First-principles data

- SrTiO₃(001) (tetragonal, SrO-terminated), starting from the bare surface, with 0.8 O per square nanometre exchanged for 2 F apiece, 1.21 nm² surface cell: r²SCAN+rVV10 (remark: from a provisional projection) mean F-Sr ICOHP (added F bonded to 2 Sr) -1.22 eV, mean F-Sr bond order ICOBI (added F bonded to 2 Sr) 0.14